Simulation summary

Crystal  Theory  Interface energy [J/m^2]
YPd3 on H-terminated diamond(111)  DFT-r2SCAN  0.20
Ga<sub>2</sub>AsP(001)/PdTe<sub>2</sub> interface  DFT-r2SCAN  0.45
InAs(110)/PdCu interface  DFT-r2SCAN  0.19
TiSi on Ge(001)  DFT-r2SCAN  1.02
InAlAs<sub>2</sub>(110)/Ta<sub>5</sub>B<sub>6</sub> interface  DFT-r2SCAN  2.08
4H-SiC(000-1)/WRh<sub>3</sub> interface  DFT-r2SCAN  0.24
3C-SiC(110)/ErAu<sub>2</sub> interface  DFT-r2SCAN  2.33
4H-SiC(0001)/MoP interface  DFT-r2SCAN  1.34
Si(110)/NiSi interface, with segregated Ag  DFT-r2SCAN  1.42
TiSi on Si(001), with segregated As  DFT-r2SCAN  1.45
Pt7Cu on Si(001)  DFT-r2SCAN  -3.50
Si(111)/CoSi<sub>2</sub> interface, with segregated Be  DFT-r2SCAN  0.73
Zr3Si2 on Si(001), with segregated In  DFT-r2SCAN  0.94
GaN(000-1)/NiAl interface  DFT-r2SCAN  0.22
AlAs(001)/Pt<sub>2</sub>Ge interface  DFT-r2SCAN  0.10
Ga<sub>2</sub>AsSb(110)/NbB interface  DFT-r2SCAN  1.44
Sc5Si3 on Si(111), with segregated Ca  DFT-r2SCAN  0.47
GaAs(001)/YRh<sub>2</sub> interface  DFT-r2SCAN  0.03
Si(110)/Ta<sub>2</sub>Se interface  DFT-r2SCAN  0.32
GaAs(110)/Ni<sub>2</sub>B interface  DFT-r2SCAN  1.28
Cr on GaP(110)  DFT-r2SCAN  1.10
β-Ga<sub>2</sub>O<sub>3</sub>(-201)/ScPd<sub>2</sub>Ga interface  DFT-r2SCAN  -1.43
AlAs(110)/WGe<sub>2</sub> interface  DFT-r2SCAN  1.16
InGaAs<sub>2</sub>(001)/Ti<sub>2</sub>N interface  DFT-r2SCAN  0.27